First-principles data

r2SCAN+rVV10 run on GaAsSe (P-3m1) finished: atomic volume = 24 Å³/atom
r2SCAN+U run on NiPd3O6 (R3) finished: elastic shear modulus = 69 GPa, tensile modulus = 186 GPa
r2SCANh run on Ga2Al5P5S3 (Cmc2_1) finished: calculated minimum vertical gap between the valence and conduction bands = 3.15 eV, density = 2.76 g cm⁻³
r2SCAN+U run on RaCr2VO6 (Cmc2_1) finished: total magnetic moment per atom = 0.0 μB/atom
DFT-r2SCAN run on LiTiOF (Cc), no spin finished: atomic volume = 9 Å³/atom
r2SCAN+rVV10 run on Bi2O3 (P-42_1c) finished: pressure dependence of the mean index of refraction d⟨n⟩/dP = 31.19 10⁻³ per GPa, highest photoelastic stress coefficient = 9.06 per TPa, maximum M_2 (longitudinal acoustic mode) = 38.90 10⁻¹⁵ s³/kg, Brillouin figure (n⁷p²/ρv)_max = 861.2 10⁻⁹ m² s/kg
Meep, on r2SCAN+U with the gap of HSE06 run on TiGeVO6 (Pna2_1) finished: wire-grid polarizer extinction ratio at 193 nm = 41.7 dB, TM transmittance of the wire-grid polarizer at 193 nm = 26 %
r2SCAN+rVV10 run on parawollastonite-type CdSiO3 finished: total magnetic moment per atom = 0.0 μB/atom
Boltzmann equation in the hybrid HSE06 run on HfSnO4 (Cmmm), temperature: 300 finished: mean phonon thermal conductivity at 300 K from Boltzmann transport with the HSE06 hybrid functional = 33.70 W/m·K, min. principal κ_L (300 K, BTE, HSE06) = 25.49 W/m·K, lattice thermal conductivity anisotropy ratio κ_max/κ_min at 300 K (BTE, HSE06) = 1.88, mean relative phonon linewidth at 300 K (BTE, HSE06) = 1.03 %, relative coherence contribution to the lattice thermal conductivity at 300 K (BTE, HSE06) = 0.95 %
r2SCANh run on Cs2RbHf3Ge3SbO16 (Cc) finished: density = 4.53 g cm⁻³, energy relative to competing phases = 22 meV/atom
r2SCAN+rVV10 run on Be5PoTe4 (I-4m2) finished: density = 5.55 g cm⁻³, energy relative to competing phases = 3 meV/atom, energy of cohesion = 3.58 eV per atom
the bands' velocities (r2SCAN, with PBEsol's spin-orbit correction) run on VWC (P2_12_12), spin-orbit: if heavy finished: Drude plasma frequency from r2SCAN, SOC-corrected where applicable = 3.61 eV
DFT-r2SCAN run on CuGe2SbTe4 (R3m) finished: E_f = 0.0 eV per atom
DFT-r2SCAN run on Co2Ni6Zn (Immm) finished: total magnetic moment per atom = 0.8 μB/atom
r2SCAN+rVV10 run on NaSi2N3 (Cmc2_1) finished: elastic shear modulus = 125 GPa, tensile modulus = 310 GPa
r2SCAN+U run on AgCuRh2O4 (P-3m1) finished: E_f = -0.8 eV per atom
DFT-HSE06 run on Ga5AsN6 (Cmc2_1), carriers: electrons finished: HSE06 electron effective mass along the lightest direction = 0.26 m0, assured conduction-band density of states effective mass at the HSE06 level = 1.85 m0, N_v*K* (electrons, HSE06) = 4.8, assured electron complexity factor (HSE06) = 4.8, minimum vertical separation between the two lowest conduction bands near the CBM (HSE06) = 0.46 eV, smallest HSE06 direct gap between the first and second conduction bands near the band edge (up to 5 eV) = 0.46 eV
optB86b-vdW run on In3Se4 (R-3m) finished: E_f = -0.5 eV per atom
DFT-HSE06 run on Al4Si3O12 (I-42d), temperature: 300 finished: HSE06 BTE lattice thermal conductivity κ_L in the best-conducting direction at 300 K = 22.10 W/m·K, κ_L,avg (300 K, isotopically pure, BTE, HSE06) = 19.95 W/m·K, fraction of the scattering of heat-carrying phonons arising from four-phonon (4ph) processes in an HSE06 Boltzmann transport calculation at 300 K = 1.6 %, phonon mean free path at 50% cumulative lattice thermal conductivity at 300 K (BTE, HSE06) = 82.4 nm, κ_L along a at 300 K (HSE06, BTE) = 22.10 W/m·K, κ_ph,b (300 K, HSE06 BTE) = 22.10 W/m·K
DFT-r2SCAN run on α-MgAgSb finished: density = 6.27 g cm⁻³, energy relative to competing phases = 23 meV/atom, energy of cohesion = 2.64 eV per atom
r2SCAN+rVV10 run on zircon-type ScVO4 (I41/amd) finished: total magnetic moment per atom = 0.0 μB/atom
DFT-r2SCAN run on Ca6Ta7N14 (P63/m) finished: calculated energy band gap = 0.0 eV
DFT-r2SCAN run on CuFe2S3 (Cmc2_1) finished: E_f = -0.5 eV per atom
DFT-r2SCAN run on Ba6PtHf5O18 (R-3m), (10-11) slab finished: surface energy per unit area = 1.2 J m⁻²
DFT-r2SCAN run on AlNb3O6 (P6_322) (remark: without LO-TO splitting) finished: highest phonon wavenumber at q = 0 (without LO–TO splitting) = 744 cm⁻¹
DFT-HSE06 run on SrYTiN3 (C2/c) finished: calculated minimum vertical gap between the valence and conduction bands = 3.01 eV
r2SCAN+rVV10 run on K3Cu5Se5 (C2221), (001) surface finished: electron work function = 2.0 eV
DFT-r2SCAN run on half-Heusler HfPtGe finished: atomic volume = 19 Å³/atom
r2SCAN+rVV10 run on GeSb3O6 (P2_1) finished: density = 5.68 g cm⁻³, energy relative to competing phases = 95 meV/atom, energy of cohesion = 4.40 eV per atom
r2SCAN+rVV10 run on NaC4 (R-3m) finished: elastic shear modulus = 53 GPa, tensile modulus = 128 GPa
DFT-r2SCAN run on CdSbAs (Pna21), temperature: 300 finished: lattice thermal conductivity along the c axis at 300 K (BTE, r2SCAN) = 3.64 W/m·K
DFT-r2SCAN run on RhIr2Sn3 (Pmc2_1) finished: density = 11.83 g cm⁻³, energy relative to competing phases = 9 meV/atom, energy of cohesion = 5.24 eV per atom, electronic DOS g(E_F) = 0.20 per eV per atom